Q: What does optB88-vdW//rev-vdW-DF2 give for IrI2 adsorbed on Si-terminated IrSi(011) (axes b < a < c) (remark: the same calculation in rev-vdW-DF2 missed its lab check)?
A: The formation energy referenced to solid Ir and gas-phase HI and H2 is -2.45 eV.